r2SCAN+rVV10 run on a-SiO₂ slab carrying 1.4 free OH per nm² of surface, etch step (*O)3Si(OH) + HCl(g) → (*O)3SiCl + H2O(g) (HCl replacing OH), Si site with initial Si-O bond lengths of 1.62, 1.64, 1.64 and 1.66 Å, cleavage of the 1.62 Å bond, 1.45 nm² surface cell (remark: one patch of a glass that a learned potential made; one site of one small amorphous model; the surface is metastable, as it has a lower form) finished: energy of the highest occupied state of the initial slab, referenced to vacuum = -8.00 eV, lowest unoccupied level of the slab relative to the vacuum level before reaction = -2.21 eV
r2SCAN+rVV10 run on silicon (100) surface in the 2×1 reconstruction with one fluorine atom at each end of every dimer, etch step F2(g) → F (on a further Si and a further Si) + F (on a further Si), with the surface's Si-Si parted (the first reaction of F2 near the Si-O back bond of (*O)2(*SiF)SiF; O inserted in two of its back bonds), cell area 1.18 nm² (remark: its k-points omit Γ, so the gap may be too wide) finished: energy of the highest occupied state of the initial slab, referenced to vacuum = -6.79 eV, lowest unoccupied level of the slab relative to the vacuum level before reaction = -5.24 eV